Compound & Space group & Case & Theory & Remark & Result \\
\hline
MnNiV2O7 & C2, no. 5 & -1.5% [001] uniaxial strain & MACE-MPA-0 (machine-learned potential) & not the ground state & strain energy 0.929 meV/atom; applied uniaxial stress (σ > 0 for tension) -1.542 GPa \\
alpha-elemental boron & - & -0.8% [11-20] uniaxial strain & MACE-MPA-0 (machine-learned potential) & - & strain energy 0.379 meV/atom; applied uniaxial stress (σ > 0 for tension) -2.131 GPa \\
LaFeO3 (lanthanum orthoferrite) & Imma, no. 74 & (001) in-plane biaxial strain of +1.6%, no out-of-plane cell relaxation & DFT-PBEsol & doubtful & strain energy 6.476 meV/atom; mean in-plane stress σ∥ (positive = tensile) 5.590 GPa \\
PdNi5Te6Se2 & R3m, no. 160 & (0001) in-plane biaxial strain of +2%, no out-of-plane cell relaxation & SevenNet-0 (machine-learned potential) & - & strain energy 8.284 meV/atom; mean in-plane stress σ∥ (positive = tensile) 2.922 GPa \\
AgZn5 & Cmmm & -1.5% uniaxial strain along [010] & MACE-MPA-0 (machine-learned potential) & - & strain energy 0.622 meV/atom; applied uniaxial stress (σ > 0 for tension) -0.849 GPa \\
Li2MgSiS4 & I-4, no. 82 & (001)-plane biaxial strain: +1% & DFT (r2SCAN) & - & strain energy 0.455 meV/atom; mean in-plane stress σ∥ (positive = tensile) 0.421 GPa \\
Ti2PdNi3Al2 & P3m1 & +2% uniaxial strain along [1-100], other dimensions held & EAM (force field) & - & strain energy 1.976 meV/atom; applied uniaxial stress (σ > 0 for tension) 1.963 GPa \\
BaMgCu & P4/nmm, no. 129 & (001)-plane biaxial strain: +2% & DFT-PBEsol & doubtful & strain energy 1.195 meV/atom \\
Hg4SSeTe2 & I-4, no. 82 & (100)-plane biaxial strain: +0.8% & MACE-MPA-0 (machine-learned potential) & - & strain energy 0.461 meV/atom; mean in-plane stress σ∥ (positive = tensile) 0.280 GPa \\
Cr8Ir & I4/mmm, no. 139 & -1.5% [001] uniaxial strain & DFT (r2SCAN) & doubtful & strain energy 3.624 meV/atom \\
SrMgSi & Pnma, no. 62 & +1% [100] uniaxial strain & DFT-PBEsol & - & strain energy 0.685 meV/atom; applied uniaxial stress (σ > 0 for tension) 0.911 GPa \\
NaMg2AlSeS3 & Cm & -1% biaxial strain in the (010) plane & DFT-PBEsol & - & strain energy 0.654 meV/atom; mean in-plane stress σ∥ (positive = tensile) -0.389 GPa \\